Hf$_{4}$Ni$_{3}$Au (Amm2) by DFT (r2SCAN) => mean atomic volume 17 Å³ per atom